First-principles data

Compound	Space group	Theory	Remark	Result
CdBi₂PbO₆	R3, no. 146	DFT-LDA	-	orientationally averaged effective hole mass (harmonic average) 2.743 m_e
CsRbH2Se2	Pm	r²SCAN+SOC	-	orientationally averaged effective hole mass (harmonic average) 0.940 m_e
Y₂In₃Ga₃As₈	P3m1, no. 156	r²SCAN	doubtful: the gap is so narrow that the bands may be inverted	orientationally averaged effective hole mass (harmonic average) 0.130 m_e
NaAlAsH	P6₃mc, no. 186	DFT-LDA	-	orientationally averaged effective hole mass (harmonic average) 0.661 m_e
Cd₂Zn₄S₃Se₃	P3m1, no. 156	r²SCAN	-	orientationally averaged effective hole mass (harmonic average) 0.434 m_e
GeSb₂S₄	R3̄m, no. 166	rVV10	-	orientationally averaged effective hole mass (harmonic average) 0.419 m_e; Hill shear modulus 25.87 GPa; Young's modulus E in the Hill approximation 64.34 GPa; elastic modulus C11 99.87 GPa; elastic modulus C12 28.83 GPa
Sr₃Bi₂S₄Te₂	R3̄m, no. 166	rVV10	-	orientationally averaged effective hole mass (harmonic average) 0.732 m_e; Hill shear modulus 23.75 GPa; Young's modulus E in the Hill approximation 59.56 GPa; elastic modulus C11 81.77 GPa; elastic modulus C12 23.41 GPa
LiSr₂AgSb₂	P6̄m2, no. 187	GGA-PBEsol	-	orientationally averaged effective hole mass (harmonic average) 0.093 m_e; Hill shear modulus 30.56 GPa; Young's modulus E in the Hill approximation 73.97 GPa; elastic modulus C11 104.2 GPa; elastic modulus C12 30.00 GPa
PbB₂Se₃S	C2, no. 5	SCAN	-	orientationally averaged effective hole mass (harmonic average) 0.485 m_e
CaMg₂Te₃	Immm, no. 71	GGA-PBEsol	-	orientationally averaged effective hole mass (harmonic average) 0.305 m_e; Hill shear modulus 27.74 GPa; Young's modulus E in the Hill approximation 69.32 GPa; Poisson's ratio νH in the Hill approximation 0.249; speed of sound (longitudinal, polycrystalline) 4.197 km s⁻¹
KHBr₂	R3̄m, no. 166	GGA-PBEsol	-	orientationally averaged effective hole mass (harmonic average) 1.504 m_e; Hill shear modulus 1.54 GPa; Young's modulus E in the Hill approximation 4.40 GPa; elastic modulus C11 11.11 GPa; elastic modulus C12 8.08 GPa
BaMgSe₂	Pmmn, no. 59	r²SCAN	-	orientationally averaged effective hole mass (harmonic average) 0.516 m_e; largest normal-mode wavenumber at the simulation cell's Brillouin-zone center 290.2 cm^-1
Ba₄GeS₅	I4, no. 79	GGA-PBEsol	doubtful	orientationally averaged effective hole mass (harmonic average) 1.739 m_e
BaSrLa4Cd2O10	I422	r²SCAN+D3(BJ)-ATM	doubtful	orientationally averaged effective hole mass (harmonic average) 1.251 m_e
InGa₂Al₂N₅	Imm2, no. 44	DFT-LDA	-	orientationally averaged effective hole mass (harmonic average) 0.527 m_e
Zn₃CdS₂Se₂	Cm, no. 8	GLLB-SC	-	orientationally averaged effective hole mass (harmonic average) 0.419 m_e